First-principles data

RbHg$_{3}$CoF$_{9}$ (space group P$\bar{6}$c2); PBE+U; largest spin moment on one atom 2.780 μB
MgMnSe$_{2}$ (space group P$\bar{4}$m2), at a pressure of 1 GPa; r²SCANh; largest spin moment on one atom 4.406 μB
Li8VO6 (space group R-3); PBE; largest spin moment on one atom 1.063 μB
SrCo$_{9}$P$_{5}$ (space group P6$_{3}$/mmc); PBE; largest spin moment on one atom 0.000 μB